{"compound": "strontium zinc oxide (Sr2ZnO3)", "space_group": "C2/c, monoclinic", "method": "r2SCAN", "crystal density [g/cm^3]": 5.30, "decomposition energy (negative if stable) [meV per atom]": 10, "cohesive energy per atom [eV per atom]": 4.79}